DFT results

Crystal & Space group & Case & Theory & Remark & Change in work of separation per Y solute atom vs. the undoped crystal, without surface relaxation [eV] & Theoretical cohesive strength for rigid-block separation [GPa] & Relative shift of the maximum traction from the pure-crystal value [%] \\
\hline
Mo & Im-3m & cleavage through a sheet of Y on Mo sites in the (100) plane, 2.52 Y per nm² or 1 per 4 primitive cells of the plane, neutral cell, cut between atomic planes 1.58 Å apart & r2SCAN & not checked against measurements; r2SCAN probably overstates the clean faces' magnetism & -2.70 & 35.8 & -16.4 \\